formula & symmetry & system & functional & E$_{f}$ [eV] \\
\hline
CaPbTi$_{2}$O$_{6}$ & Amm2 & O$_{i}^{0}$, 40-atom cell, from the pure elements & DFT (PBEsol) & 0.91 \\